{"compound": "Co2RhS4", "space_group": "Imma, orthorhombic", "method": "r²SCAN", "magnetic moment [μB/atom]": 0.00}
{"compound": "SrMg(CO3)2", "space_group": "R-3", "method": "HSE06", "magnetic moment [μB/atom]": 0.00}